Q: What does PBEsol give for the (100) facet of layered antiperovskite Na4OI2 (t_film = 9.3 Å)?
A: The electron affinity χ is 2.3 eV.

Q: What does r2SCAN+SOC give for the (101) facet of Ca4InSb in P4/mmm (t_film = 4.3 Å)?
A: The electron affinity χ is 2.1 eV.

Task: estimate the HSE06 result for the (001) facet of Ra2GeO4 in I4/mmm (t_film = 20.0 Å).
Answer: electron affinity χ 0.7 eV

Q: What does HSE06+D3(BJ) give for a sheet of Hf2SSe3 in P21/m (2 layers)?
A: The electron affinity χ is 4.8 eV.

Q: What does HISS give for the (010) facet of AgOF in C2/m (t_film = 4.8 Å) (remark: doubtful: the cells may be in different spin or electronic states, so their differences needn't come from the stated change)?
A: The electron affinity χ is 5.9 eV.

Q: What does r²SCAN give for a (100) film of EuTiO3Cl (about 9 Å thick)?
A: The electron affinity χ is 5.8 eV.

Q: What does r2SCAN+rVV10 give for a two-dimensional structure of cadmium bromide in R-3m (3-layer-thick film)?
A: The electron affinity χ is 4.0 eV.

Q: What does r²SCAN give for the (010) facet of MgHg2SeTe2 in Cm (t_film = 9.0 Å)?
A: The electron affinity χ is 4.1 eV.

Q: What does rVV10 give for a two-dimensional structure of SbSeCl in R-3m (3-layer-thick film) (remark: doubtful)?
A: The electron affinity χ is 5.7 eV.

Task: estimate the optB86b-vdW result for the (100) facet of Ca2CrN3 in P-1 (t_film = 4.7 Å).
Answer: electron affinity χ 2.1 eV

Task: estimate the r²SCAN result for the (10-10) facet of Pb4S2SeTe in R-3m (t_film = 3.7 Å).
Answer: electron affinity χ 3.7 eV

Task: estimate the r²SCAN result for the (001) surface of Ba3SnCl2 in Immm (13.7 Å film).
Answer: electron affinity χ 1.2 eV